A free-standing 2D crystal of HfSnSe4 was studied in PBEsol, where its work function equals 5.84 eV.
Within EAM (force field), orthorhombic Fe3Co2Ni [Cmmm] (+2% equibiaxial strain in (001)) (remark: doubtful: it relaxed to a cell whose proportions differ from the given one's by over 8%) is found to have an energy relative to the unstrained cell of 2.941 meV/atom and a mean in-plane stress, positive in tension of 2.151 GPa.
Within HSE06, trigonal LuYO3 [P3m1] (-1% equibiaxial strain in (0001)) is found to have a calculated smallest direct gap of 6.135 eV.
cubic SiC7 [P-43m] (+2.4% equibiaxial strain in (001)) was studied in r²SCAN, where its energy relative to the unstrained cell equals 18.98 meV/atom and its mean in-plane stress, positive in tension equals 18.49 GPa.